Computed values

When Na2HgSe4 in I-42d is calculated with r²SCAN, the formation energy is -0.59 eV/atom.
When BaGeBr4 in P21 is calculated with HSE06, the calculated band gap is 4.03 eV.
When GaLa₃Br₃ in Pm-3m is calculated with r2SCAN+rVV10, the bulk modulus is 49 GPa.
When TiFeS₂ in P-3m1 is calculated with r2SCAN+rVV10, the density is 4.71 g/cm³, the energy above competing phases is 93 meV/atom, the cohesive energy is 5.09 eV/atom and the states at Fermi level is 0.63 per eV per atom.
We ran r²SCAN on PdPtSe2 in P42/m and found that its volume is 19.9 Å³/atom.
We ran r2SCAN+rVV10 on TaMnRbS₄ in Ama2 and found that its volume is 28.5 Å³/atom.
We ran PBE on SnCu₂U in P6₃/mmc and found that its formation energy is -0.02 eV/atom.
When AlMnSi in I4mm is calculated with PBE, the density is 4.99 g/cm³, the energy above competing phases is -37 meV/atom and the cohesive energy is 4.36 eV/atom.
When ZrP₂S₆ in P4₂/m is calculated with r2SCAN+D4, the calculated band gap is 1.92 eV.
When Ir₂LaP₂ in P4/nmm is calculated with r²SCAN, the density is 11.43 g/cm³, the energy above competing phases is -72 meV/atom, the cohesive energy is 6.12 eV/atom and the states at Fermi level is 0.37 per eV per atom.
We ran PBE on Nb2ZnBi2 in Immm and found that its density is 10.06 g/cm³, its energy above competing phases is 269 meV/atom, its cohesive energy is 3.81 eV/atom and its states at Fermi level is 0.80 per eV per atom.
We ran r2SCAN+rVV10 on Pb₂S₃ in Pnma (remark: the crystal is unstable) and found that its energy given off on taking up O2 is 4.49 eV per molecule.